[LDA] C₁₄H₁₂F₄At₂N₂ (P2₁/c): E_f = -0.34 eV atom⁻¹
[SevenNet-0 (machine-learned potential)] Cd₂N (Pbcn): E_f = 0.51 eV atom⁻¹
[PET-OMAD-S (machine-learned potential)] Y₃Rh₂AuIn₃ (P6̄2m): E_f = -0.76 eV atom⁻¹
[MS0] HfSeTe (P2₁/m) (remark: doubtful: it includes the strain energy of another functional's geometry): E_f = -1.09 eV atom⁻¹
[MACE-MPA-0 (machine-learned potential)] YLuCu₂In₄ (Amm2): E_f = -0.33 eV atom⁻¹
[HSE06] AlB₆Sb₇ (R3): E_f = 0.31 eV atom⁻¹
[MS-B86bl] Ge₄Si₃ (R3m) (remark: doubtful: it includes the strain energy of another functional's geometry): E_f = 0.02 eV atom⁻¹
[mBEEF] Sr₂ZrO₂Se₂ (I4/mmm): E_f = -2.77 eV atom⁻¹
[r²SCAN] InGa₅P₃As₃ (Pmm2): E_f = -0.46 eV atom⁻¹
[AM05] ZrTaGeSn (P3m1) (remark: doubtful: it includes the strain energy of another functional's geometry): E_f = -0.24 eV atom⁻¹
[PBEsol] Heusler ZrCo₂Sn (remark: doubtful): E_f = -0.40 eV atom⁻¹
[mBEEF] Ca₂LiIn₃Al₄ (P4̄m2): E_f = -0.25 eV atom⁻¹